Simulation summary

## BeZnSTe(010) surface (Cm), 5.8 Å thick layer
LDA results
ionization potential: 5.92 eV

## zinc silicon nitride (ZnSiN₂) (P3m1), (112̄0) slab, 7.6 Å thick layer
PBEsol+D3(BJ) results
electron affinity: 4.14 eV